Simulation summary

transition-state theory on PBEsol with r2SCAN+rVV10's prefactor run on a single Mn adatom on Cu(111) (remark: the same calculation in r2SCAN+rVV10 missed its lab check on barriers; only a scale, as the barrier is under 3 kT) finished: per-path rate constant for hopping in the lowest-barrier direction at 25 °C = 5e+11 s⁻¹, per-path rate constant for hopping in the lowest-barrier direction at 100 °C = 6.3e+11 s⁻¹, per-path rate constant for hopping in the lowest-barrier direction at 250 °C = 8.3e+11 s⁻¹, per-path rate constant for hopping in the lowest-barrier direction at 400 °C = 9.6e+11 s⁻¹
PBEsol on rescaled r2SCAN geometries run on RuAl [#221], isolated [100] nanowire with a diameter of 0.95 nm, made, 16-atom Al₈Ru₈ repeat unit (remark: functionals differ widely on its moments) finished: density of states at the Fermi level = 1.20 states/(eV atom)
LAK on r2SCAN geometries run on amorphous In₂O₃ (a-In₂O₃), In atom (bonded to 6 O at 2.07 to 2.47 Å), non-defective cell, melt-quench realization 4 (remark: such values missed their lab check, which had only other elements; a learned potential made the glass) finished: ¹¹⁵In C_Q = -294 MHz
HSE06-D3(BJ)//r2SCAN+rVV10 run on a-Al₂O₃ with a surface OH coverage of 7.2 per nm², reaction O-H* + Mo(MeCp)(CO)2(NO) → O-Mo(CO)2(NO)* + MeCpH (Mo(MeCp)(CO)2(NO) = dicarbonyl(methylcyclopentadienyl)(nitrosyl)molybdenum), A = 1.11 nm² per cell (remark: r2SCAN+rVV10 missed its lab check on barriers; a higher saddle may lie on the way; crowded by its periodic images; one patch of a glass that a learned potential made; the slab has a lower form) finished: barrier height measured from the adsorbed state = 1.40 eV, transition-state level, with the zero of energy at the separated reactants = 0.21 eV
r2SCAN run on monoclinic HfO2 [P21/c], interstitial N, net spin 1 μB at charge 0 and 0 μB at charge -1 (remark: the host also self-traps holes; such barriers missed their lab check, and real ones can be far lower) finished: hole capture barrier from Marcus theory (initial charge state -1) = 0.02 eV
LAK on r2SCAN geometries run on amorphous In-Ga oxide (In:Ga = 1:2), O atom (bonded to 2 In and 1 Ga at 1.87 to 2.15 Å), defect-free, quenched sample 2 (remark: such values missed their lab check; a learned potential made the glass) finished: C_Q(¹⁷O) = 3.84 MHz
a collision-limit estimate on r2SCAN-D4//PBE0-D3(BJ) with Lindemann falloff run on gas-phase reaction Si2H6 → SiH3SiH2 + H (remark: not checked against measurements) finished: upper bound on the rate constant as log10(k/s⁻¹), 300 °C, 100 Pa N₂ = -14.7
HSE06 on r2SCAN geometries run on a-InGaZnO₄ (cooling rate 270 K/ps), In atom (bonded to 5 O; to 6 O without the defect; 2.36 Å from the defect) at an O vacancy (charge 0; the missing O was bonded to 1 In, 1 Ga and 1 Zn; nearest metals Zn at 1.3 Å, Ga at 2.0 Å, In at 2.4 Å, Ga at 3.2 Å and Ga at 3.5 Å) (remark: such values missed their lab check, which had only other elements; a learned potential made the glass) finished: ¹¹⁵In C_Q = 223 MHz
r2SCAN+rVV10 run on monolayer NbOI₂ in the NbOI₂-type structure, at +2% strain along the metal-oxygen chain axis with the other axis held, relaxed from a polar start (remark: not checked against measurements) finished: lattice constant along the metal-oxygen chain axis = 3.972 Å, lattice constant along the halogen-bridged axis = 7.511 Å, out-of-plane distance Δz between the two surface atomic planes = 4.58 Å, metal dimerization (long minus short metal-metal distance across the halogen bridges) = 1.267 Å, in-plane electric polarisation (P_2D) = 173 pC/m, effective charge from the dipole moment per metal atom divided by its polar displacement = 8.8 e
r2SCAN on r2SCAN+rVV10 geometries run on slab model of the orthorhombic Pca21 Hf₀.₅Zr₀.₅O₂ (100) surface (free-standing, 6 cation layers), polar axis c, Hf and Zr in alternate planes, 1×2 cell, bare, doped with 2 La for Hf and 1 O vacancy per 51 Å² cell, dopants in the outermost cation layer at the face with the lower vacuum level before doping (remark: not checked against measurements; the doped film is only metastable) finished: solution energy (hexagonal La₂O₃ consumed, monoclinic HfO₂ formed) = -0.439 eV per La, change in vacuum level difference upon doping (initially higher-E_vac face minus initially lower-E_vac face) = 1.92 eV
r2SCAN run on Mo self-diffusion along the coincidence interface of Mo(110) with Ti(0001), 15:14 coincidence cell, rotation angle 0.4°, Ti strained by 1.4% and -0.6% (remark: this method missed its lab check; an idealized interface; metastable, as the host can rebuild around the defect) finished: energy of formation of a Mo vacancy = 2.75 eV
r2SCAN with semicore states run on a-In–Ga–Zn–O with cation ratio In:Ga:Zn = 2:1:3, In atom (bonded to 6 O at 2.08 to 2.41 Å), non-defective cell, melt-quench realization 1 (remark: such values missed their lab check, which had only other elements; a learned potential made the glass) finished: ¹¹⁵In C_Q = -269 MHz
B2GP-PLYP-D3(BJ)//ωB97X-D3(BJ) run on the gas-phase dissociative electron attachment e⁻ + Rh(CO)(PH3) → Rh(PH3)⁻ + CO (remark: not checked against measurements; a ground state's spin is unsure) finished: thermochemical threshold Eth(0 K) = 1.55 eV
r2SCAN+rVV10//rev-vdW-DF2 run on *CH₃C(CH)NCCH₃ → *CH₃C(CH)N + *CH₃C on the Si-terminated (111) facet of CoSi₂ (remark: the same calculation in rev-vdW-DF2 missed its lab check) finished: forward activation barrier from the adsorbed reactant = 0.96 eV
r2SCAN on r2SCAN+rVV10 geometries run on W(110) (clean surface), reacted SiHMe3 (split into C3H9Si (on W) and H (on W)), θ = 0.88 nm⁻² (remark: other products may be lower) finished: Φ (with adsorbate) = 4.11 eV
transition-state theory with Eckart tunneling on PW6B95-D3(BJ)//ωB97X-D3(BJ) run on the gas-phase ligand exchange MoCp(CO)2(NO) + AlH3 → MoH(CO)2(NO) + AlH2Cp (remark: not checked against measurements; in ωB97M-V at 300 °C it's limited by the products' separation, so only an upper bound; one step's saddle wasn't found in DFT) finished: log10 rate constant (cm3 molecule-1 s-1, 100 °C, high-P limit) = -38.0, log10 rate constant (cm3 molecule-1 s-1, 200 °C, high-P limit) = -31.3, log10 rate constant (cm3 molecule-1 s-1, 300 °C, high-P limit) = -26.9, log10 rate constant (cm3 molecule-1 s-1, 400 °C, high-P limit) = -23.9
PBEsol (partly with r2SCAN force constants) + T-matrix and Boltzmann transport run on c-Si, Mo_Si, neutral defect with 2 unpaired electrons, concentration 1 × 10²⁰ cm⁻³ (remark: the same calculation in r2SCAN missed its lab check; leaves out scattering by the defect's spin or reorientation; from a small supercell, whose images affect the defect strongly) finished: phonon thermal conductivity kph at room temperature for a Casimir length of 20 nm = 11.1 W/(m·K), phonon thermal conductivity kph at room temperature for a Casimir length of 100 nm = 19.8 W/(m·K), phonon thermal conductivity kph at room temperature for a Casimir length of 1000 nm = 29.8 W/(m·K)
DD-r2SCAN run on wurtzite GaN [#186], V_Ga-V_N pair, spin magnetic moments of 1 and 2 μB in charge states +3 and +2, respectively (remark: the spin is unsure; may be a broken-symmetry spin state; such values missed their lab check) finished: vertical emission energy for radiative electron capture at charge state +3 = 2.74 eV, vertical optical transition energy for hole ionization at q = +3 = 0.95 eV
HSE06 run on Si dangling bond (backed by two Ge and one O) with added S near the interface of HfO2/SiO2 on Si0.75Ge0.25(001) strained to Si, 0.4-Å depth in Si₀.₇₅Ge₀.₂₅ relative to interface 4, where the lower (001) face of Si₀.₇₅Ge₀.₂₅ meets SiO₂ (remark: one site in one model) finished: total spin moment in charge state 0 = 1 Bohr magnetons, shortest bond length of the S atom, to Si, charge state 0 = 1.991 Å, IAO-based partial atomic charge on S at total charge 0 = -0.56 e, largest Hirshfeld atomic magnetic moment, on S, in charge state 0 = 0.12 Bohr magnetons
PBEsol run on B at the Rh Σ3 (111)[11̄0] symmetric tilt GB (fcc), solute coverage of one atom per 0.75 nm² (remark: the same calculation in r2SCAN missed its lab check) finished: segregation energy at the most stable site, relative to an interstitial site in bulk Rh (negative = favorable segregation) = 0.00 eV
r2SCAN run on a-In–Ga–Zn–O with cation ratio In:Ga:Zn = 3:1:1, In atom (neighbours O at 2.04, 2.06, 2.12 and 2.21 Å; H at 1.89 Å; nearest metal Zn at 3.01 Å; 1.89 Å from the defect) at interstitial H (charge 0; as H on metal; nearest metals Zn at 1.7 Å, In at 1.9 Å, In at 3.4 Å, In at 3.5 Å and Zn at 3.6 Å) (remark: a learned potential made the glass; the structure isn't a minimum in HSE06; this form is never the stable one in HSE06) finished: integrated s spin density within the atom's PAW sphere = -0.001 electrons, p contribution to the atom's net spin in its projector augmented-wave (PAW) sphere = 0.010 electrons, d component of the site-projected spin magnetisation (PAW sphere) = 0.015 electrons
HSE06 run on wurtzite-structure Al₀.₆₇Sc₀.₃₃N with 8.33% of its cation sites occupied by Ga, no applied stress, one SQS realization with cell contents Al₂₈Sc₁₆Ga₄N₄₈, uniformly poled (one domain) (remark: not checked against measurements) finished: stiffness coefficient C11 = 312 GPa, stiffness coefficient C12 = 149 GPa, stiffness coefficient C13 = 132 GPa, stiffness coefficient C33 = 211 GPa, stiffness coefficient C44 = 101 GPa
PBE0-D3(BJ)//ωB97X-D3(BJ) run on the gas-phase dissociative ionization e⁻ + Me2NNH2 → NMe2 + NH2⁺ + 2 e⁻, parent molecule: 1,1-dimethylhydrazine finished: thermochemical threshold Eth(0 K) = 13.58 eV
PBEsol run on wurtzite GaN with 25% Mg and 25% Sn on the cation sublattice, zero stress, one Ga₂₄Mg₁₂Sn₁₂N₄₈ special quasirandom structure (SQS) (remark: the same calculation in r2SCAN+rVV10 missed its lab check; the gap is narrow, which makes responses unsure) finished: ion-clamped dielectric constant perpendicular to c = 6.73, optical dielectric constant along the c-axis = 7.11